Computed values

crystal & space group & functional & incompressibility [GPa] \\
\hline
InGa$_{2}$AlSb$_{2}$As$_{2}$ & Cm & SevenNet-0 (machine-learned potential) & 46 \\